Computed values

Task: estimate the r²SCAN result for EuPt2Si2 [P4/nmm].
Answer: Pt–Si nearest-neighbor distance 2.44 Å and Eu–Si nearest-neighbor distance 3.21 Å

Task: estimate the r²SCAN result for Bi6IrO12 [R-3].
Answer: Ir–O nearest-neighbor distance 1.95 Å and Bi–O nearest-neighbor distance 2.17 Å

Task: estimate the r²SCAN result for Ruddlesden-Popper Ba2ZrO4 [I4/mmm].
Answer: Zr–O nearest-neighbor distance 2.10 Å and Ba–O nearest-neighbor distance 2.63 Å

Q: What does r²SCAN give for Ba2Sn3O8 [C2/m]?
A: The Sn–O nearest-neighbor distance is 2.05 Å and the Ba–O nearest-neighbor distance is 2.57 Å.

Task: estimate the r²SCAN result for InAlN2 [Pmc21].
Answer: Al–N nearest-neighbor distance 1.88 Å and In–N nearest-neighbor distance 2.13 Å

Q: What does r²SCAN give for Sr4Ga(CN2)N3 [P21/c]?
A: The C–N nearest-neighbor distance is 1.23 Å, the Ga–N nearest-neighbor distance is 1.88 Å and the Sr–N nearest-neighbor distance is 2.47 Å.

Q: What does r2SCAN+rVV10 give for Hf3Te2 [I4/mmm]?
A: The Hf–Te nearest-neighbor distance is 2.92 Å.

Q: What does r²SCAN give for Mg4B6O13 [I-43m]?
A: The B–O nearest-neighbor distance is 1.47 Å and the Mg–O nearest-neighbor distance is 1.96 Å.

Q: What does r2SCAN+rVV10 give for NiCrSe4 [P2/m]?
A: The Ni–Se nearest-neighbor distance is 2.37 Å and the Cr–Se nearest-neighbor distance is 2.47 Å.

Q: What does r²SCAN give for Sr2ZnTeO6 [C2/m]?
A: The Te–O nearest-neighbor distance is 1.93 Å, the Zn–O nearest-neighbor distance is 2.08 Å and the Sr–O nearest-neighbor distance is 2.53 Å.

Q: What does r²SCAN give for ZnV3O8 [P1]?
A: The V–O nearest-neighbor distance is 1.62 Å and the Zn–O nearest-neighbor distance is 1.95 Å.

Task: estimate the r2SCAN+U result for Ruddlesden–Popper Sr2FeO3F.
Answer: Fe–O nearest-neighbor distance 1.91 Å, Sr–O nearest-neighbor distance 2.46 Å and Sr–F nearest-neighbor distance 2.48 Å

Task: estimate the r2SCAN+rVV10 result for TlNb2PS10 [Pc].
Answer: P–S nearest-neighbor distance 1.98 Å, shortest S–S distance 2.03 Å, Nb–S nearest-neighbor distance 2.47 Å and Tl–S nearest-neighbor distance 3.12 Å

Q: What does r2SCAN+rVV10 give for InSbS [C2/m]?
A: The In–S nearest-neighbor distance is 2.55 Å and the In–Sb nearest-neighbor distance is 2.78 Å.

Q: What does r2SCAN+rVV10 give for Pt3AlO8 [R-3m]?
A: The Al–O nearest-neighbor distance is 1.94 Å and the Pt–O nearest-neighbor distance is 2.00 Å.

Q: What does r2SCAN+rVV10 give for LaHP2O7·3H2O [Aea2]?
A: The H–O nearest-neighbor distance is 0.97 Å, the P–O nearest-neighbor distance is 1.49 Å and the La–O nearest-neighbor distance is 2.42 Å.

Q: What does r2SCAN+rVV10 give for CaCoB [P4/nmm]?
A: The Co–B nearest-neighbor distance is 1.97 Å and the Ca–B nearest-neighbor distance is 2.93 Å.

Q: What does r2SCAN+U give for manganese(II) diarsenate [C2/m]?
A: The As–O nearest-neighbor distance is 1.68 Å and the Mn–O nearest-neighbor distance is 2.13 Å.

Q: What does r²SCAN give for SrRu2O6 [P63/mcm]?
A: The Ru–O nearest-neighbor distance is 1.94 Å and the Sr–O nearest-neighbor distance is 2.53 Å.

Q: What does r²SCAN give for orthorhombic tritantalum pentanitride?
A: The Ta–N nearest-neighbor distance is 1.95 Å.

Task: estimate the r2SCAN+rVV10 result for O1-nickel(IV) oxide.
Answer: Ni–O nearest-neighbor distance 1.86 Å

Task: estimate the r²SCAN result for magnesium methanide [Fm-3m].
Answer: Mg–C nearest-neighbor distance 2.35 Å

Q: What does r2SCAN+rVV10 give for GaTeF [Pnnm]?
A: The Ga–F nearest-neighbor distance is 1.79 Å and the Ga–Te nearest-neighbor distance is 2.63 Å.

Q: What does r²SCAN give for CaCu2S2 [P-3m1]?
A: The Cu–S nearest-neighbor distance is 2.37 Å and the Ca–S nearest-neighbor distance is 2.81 Å.